Computed values

Formula & Symmetry & System & Method & Remark & Result \\
\hline
zinc-blende BP & F-43m & interstitial C, charge +1, 1 unpaired electron & GGA-PBEsol & from a small supercell, whose images affect the defect strongly & on-site force constant of C (softest direction) 4.9 eV/Å²; on-site force constant of C (intermediate direction) 34.3 eV/Å²; on-site force constant of C (stiffest direction) 42.3 eV/Å² \\
amorphous In-Ga-O with In:Ga = 1:2 & - & Ga atom (bonded to 6 O at 1.87 to 2.13 Å), no defects, quench #2 & HSE06 on r2SCAN geometries & such values missed their lab check; a learned potential made the glass & quadrupole coupling C_Q of ⁷¹Ga -25.6 MHz \\
gas-phase dissociative electron attachment e⁻ + BH2(NMe3) → BH2⁻ + NMe3 & - & - & PBE0-D3(BJ)//ωB97X-D3(BJ) & not checked against measurements; a ground state's spin is unsure & thermochemical threshold energy at 0 K 1.34 eV \\
HF adsorbed on Ru(0001) already carrying 3.9 CO adsorbates per square nanometre & - & surface cell area 1.02 nm² & rev-vdW-DF2 & this method missed its lab check on clean surfaces; it binds differently on the clean surface & change in adsorption energy from the clean surface (positive if weaker) -0.22 eV \\
amorphous organosilicate dielectric (SiCOH) containing one -CH3 group per silicon atom (simulated as Si$_{22}$C$_{22}$O$_{33}$H$_{66}$) & - & reaction Si-O + HCl → Si-Cl + H-O of one molecule with one Si-O bond, lowest among the bonds of this kind examined & r2SCAN on r2SCAN+rVV10 geometries & barely checked against measurements; the glass is a bond-switching model; probably about 0.2 eV too low, to judge by coupled cluster on molecules & transition-state energy (relative to the free gas and the empty glass) 1.04 eV \\
CH$_{3}$NCH$_{2}$* → CH$_{3}$NCH* + H* on Ru/Si-terminated RuSi(110) with the CsCl structure & - & - & harmonic transition-state theory on rev-vdW-DF2 & this method missed its lab check on barriers & log10 of the forward rate constant in s⁻¹ (200 °C) 8.7; log10 of the forward rate constant in s⁻¹ (300 °C) 9.6; log10 of the forward rate constant in s⁻¹ (400 °C) 10.2; log10 of the backward rate constant in s⁻¹ (300 °C, per site at unit coverages) 8.0; log10 of the reaction probability per collision from the gas (300 °C) 0.0 \\
H atom transfer from adsorbed CH$_{3}$NCH$_{2}$ to the Al-terminated Al$_{3}$Ti(110) surface, leaving CH$_{3}$NCH* & - & - & optB88-vdW//rev-vdW-DF2 & not checked against measurements & reaction energy (each species adsorbed separately) 0.19 eV \\
amorphous Al2O3 with 7.2 OH per nm² & - & bis(tert-butylimido)bis(dimethylamido)molybdenum adsorbed on a full inhibitor layer of bis(dimethylamino)dimethylsilane (bound by SiMe2(NMe2)2 + H* → SiC4H12N* + C2H7N; 1.8 per nm²), 1.11 nm² cell & ωB97M-V//r2SCAN+rVV10 & not checked against measurements; crowded by its periodic images; one patch of a glass that a learned potential made; the slab has a lower form & molecular adsorption energy (negative if bound) -0.83 eV \\
amorphous Ga-Zn-O with Ga:Zn = 1:1 & - & Zn atom (bonded to 4 O; 2.49 Å from the defect) at interstitial H (charge -1; as a hydroxyl; nearest metals Zn at 2.5 Å, Ga at 2.6 Å, Zn at 2.6 Å, Zn at 2.6 Å and Zn at 2.6 Å) & LAK on r2SCAN geometries & such values missed their lab check; a learned potential made the glass; it may ionize in a larger cell; metals trap two of the electrons, and in HSE06 such forms are almost never as stable as charge +1; includes a lasting rearrangement of the glass & quadrupole coupling C_Q of ⁶⁷Zn -15.8 MHz \\
gold (Au) & #225 & isolated 0.44 nm thick (110) slab, 3 ML thick & PBEsol on rescaled r2SCAN geometries & this method missed its lab check on elements' work functions & work function 5.23 eV \\
the gas-phase dissociation PH2(NMe2) → PH2 + NMe2 & - & - & PBE0-D3(BJ)//ωB97X-D3(BJ) & not checked against measurements & bond dissociation energy at 0 K 2.67 eV \\
gas-phase DEA pathway of MoO$_{2}$(NH$_{2}$) with MoO$_{2}$⁻ as the ionic fragment and NH$_{2}$ as the neutral fragment & - & - & B2GP-PLYP-D3(BJ)//ωB97X-D3(BJ) & not checked against measurements & thermochemical threshold energy at 0 K 2.36 eV \\
Mo_4/SiO$_{2}$(101) (α-cristobalite, 2.4 OSiMe3 nm⁻², 2.4 OH nm⁻²) & - & lowest-energy structure found, unreacted with the surface & rev-vdW-DF2 & the same calculation in r2SCAN+rVV10 missed its lab check; may include a change of the surface itself; an atom lies within the surface; rests on an intact structure that is metastable against reacting with the surface; a cluster reacted with the surface in this method; the flat form may be barely stable, or a saddle; the flat form isn't level & energy per atom relative to the bulk metal 3.48 eV; binding energy per atom against free atoms (positive if bound) 3.28 eV; energy to split into adsorbed clusters of 2 and 2 atoms 2.62 eV \\
bcc Ta Σ11[1-10](113) symmetric tilt GB & - & - & RPBE & the same calculation in r2SCAN missed its lab check & grain boundary energy 1.264 J/m² \\
single Mn adatom on suspended graphene with one C vacancy, biaxially stretched by 2% & - & - & r2SCAN+rVV10 & not checked against measurements & barrier to pass through the sheet from where it lands 2.12 eV \\
gaseous SiHClI⁻ & - & singlet, anion of: chloroiodosilyl radical & ωB97X-D3(BJ) & - & Hirshfeld charge on the Si atom -0.14 e; Hirshfeld charge on the H atom -0.14 e; Hirshfeld charge on the Cl atom -0.33 e; Hirshfeld charge on the I atom -0.39 e \\